Simulation summary

According to LAK with a full core hole on r²SCAN geometries, an O atom (neighbours Zn at 1.94 Å (which has 4 O), Zn at 1.98 Å (4 O), Zn at 2.02 Å (5 O), In at 2.13 Å (5 O)) in a-InZnO (In:Zn = 1:5) (defect-free, quenched sample 2, 1 eV broadening, energy scale calibrated to ZnO's measured peak) (remark: such values missed their lab check; a learned potential made the glass) has an O K-edge XANES onset energy at σ = 0.25 Mb of 531.99 eV, an O K-edge XAS centroid (528–548 eV) of 538.68 eV, an energy position of peak 1 of 3 in the O K-edge X-ray absorption near-edge structure of 535.1 eV, an energy of the 2nd of 3 peaks in the O K-edge XANES of 538.7 eV and an energy of the 3rd of 3 absorption maxima at the oxygen K edge of 544.2 eV.